Computed values

Within r²SCAN+rVV10, an N atom (in a molecule with no bond to the surface; bonded to 2 H and C; accepting an H bond from N, donating 2 H bonds to N) of intact adsorbed (3-aminopropyl)triethoxysilane on β-Si3N4(0001) with 6.0 NH2 and 6.0 NH per nm² (coverage 0.67 per nm²) is found to have a d(N–H) of 1.02 Å, a d(N–C) of 1.46 Å, a hydrogen-bond distance to the H of the donor N–H group of 2.08 Å, a H···N length of the shortest donated hydrogen bond of 2.03 Å and a height z (z = 0 at the top heavy atom of the adsorbate-free surface) of 1.3 Å.